InGaN₂ (P4̄m2, No. 115) by PBE+D3(BJ) (remark: doubtful: it includes the strain energy of another functional's geometry) → GaN–InN mixing energy (F4̄3m endmembers as reference) 44.55 meV/atom